Calculated properties

Ca3Cu3Ga8 (C2/m) by r²SCAN => interband ε2 (3 eV) 12, interband ε2 (5 eV) 6.0
TlCeSn2Br8 (P2/m) by r²SCAN+U => magnetic moment 0.08 μB per atom
Ca3GeAs4 (Pnma) by r²SCAN+rVV10 => formation energy -0.91 eV per atom
Sr4CuAu3 (Pmm2) by r²SCAN => formation energy -0.63 eV per atom